Crystal  Functional  Remark  Result
Pb on ZnS(110)  r²SCAN with HSE06 band edges  this method failed a lab check: a barrier's change between two contacts on one III–V crystal; this method failed a lab check: a barrier's change between two nitrides or other such compounds on Si or Ge  electron Schottky barrier 1.50 eV; hole Schottky barrier 1.85 eV
film of fcc cobalt(100) on HfRu(100)  r²SCAN+rVV10  -  separation work 4.13 J/m²; minimum distance across the interface d_min 2.42 Å; junction contact potential -0.05 eV
cadmium selenide–MgTe0.375Se0.625 heterointerface, strained to GaSb (001)  HSE06+SOC  -  conduction-band offset (MgTe0.375Se0.625 minus CdSe) 1.365 eV; valence-band offset (CdSe minus MgTe0.375Se0.625) 0.071 eV; theoretical Eg(CdSe) 1.388 eV; theoretical Eg(MgSe0.625Te0.375) 2.824 eV
magnesium deposited on 6H-SiC(0001)  r²SCAN  -  specific interface energy γi 1.11 J/m²